First-principles data

rev-vdW-DF2 run on CH3CH2CH2 adsorbed on Al/Cu-terminated θ-CuAl2(101) finished: shortest C-Al distance (adsorbate C, surface Al) = 2.01 Å, r(C–C) within the adsorbate = 1.53 Å
rev-vdW-DF2 run on cyclo[CCHCHCHCH] adsorbed on Al/Cu-terminated η2-CuAl(001) (axes b < c < a) finished: shortest C-Al distance (adsorbate C, surface Al) = 1.99 Å, longest C-C bond length in the adsorbate = 1.45 Å, longest C-H bond length in the adsorbate = 1.10 Å
rev-vdW-DF2 run on CH3CH(CH2)CH3 adsorbate on Ni2Al3(10-11), Al-terminated finished: shortest C-Al distance (adsorbate C, surface Al) = 2.03 Å, r(C–C) within the adsorbate = 1.53 Å
r2SCAN+rVV10 run on MgCp2 adsorbed on amorphous Al2O3 with 7.2 F per nm², molecular adsorbate, areal density 0.90 nm⁻² (remark: partly dissociated, with a bond stretched by over 18%; one small patch, and a learned potential made the glass; the surface is metastable, as it has a lower form; a bond of the surface opens) finished: shortest adsorbate–surface C–Al distance = 2.03 Å, shortest adsorbate–surface Mg–F distance = 1.97 Å, maximum adsorption-induced Mg–C bond length change = 1.401 Å, maximum change in C–C bond length upon adsorption = -0.034 Å
rev-vdW-DF2 run on CH3 adsorbed on Al/Ni-terminated NiAl(110) precovered with 3.7 (Cp) per nm², 1.64 nm² cell finished: shortest C-Al distance (adsorbate C, surface Al) = 2.06 Å, adsorbate C–H bond length = 1.10 Å
rev-vdW-DF2 run on cyclo[CCCCHCH] on Al-terminated D0₂₃-type ZrAl3(110) finished: shortest C-Al distance (adsorbate C, surface Al) = 1.97 Å, shortest C-Zr distance (adsorbate C, surface Zr) = 2.47 Å, longest C-C bond length in the adsorbate = 1.52 Å, adsorbate C–H bond length = 1.09 Å